| formula | space group | functional | remark | largest principal effective mass of holes [mₑ] |
|---|---|---|---|---|
| Mg3Be8Al6GeSiN16 | P3m1 | r2SCAN | or more | 50 |